Calculated properties

According to DFT (r2SCAN), V_O + S near the interface of a-Al2O3 on a-InGaZnO4 (in the amorphous Al2O3, 0.6 Å away from interface 1) (remark: one site in one model; shallow levels aren't counted; the passivant doesn't stay bonded at the defect; includes a wider rearrangement of the stack; a more oxidized form may be more stable; its depth differs with its charge) has a lowest-formation-energy charge state with the Fermi level at the valence band edge of amorphous InGaZnO4 of 6 e.
According to DFT (r2SCAN), V_O + Se near the interface of a-SiO2 on a-InGaZnO4 (in the amorphous InGaZnO4, 0.8 Å away from interface 1) (remark: one site in one model; shallow levels aren't counted; includes a wider rearrangement of the stack; a more oxidized form may be more stable) has a lowest-formation-energy charge state with the Fermi level at the valence band edge of amorphous InGaZnO4 of 4 e and a stable charge state at the CBM of amorphous InGaZnO4 of 0.00 e.
According to TASK, Mg replacing Ga, plus added H, near the interface of an amorphous HfO2 layer on amorphous InGaZnO4 (in the amorphous InGaZnO4, 3.1 Å away from interface 1) (remark: one site in one model; shallow levels aren't counted; its depth differs with its charge) has a lowest-formation-energy charge state with the Fermi level at the valence band edge of amorphous InGaZnO4 of 2 e and a stable charge state at the CBM of amorphous InGaZnO4 of 0.00 e.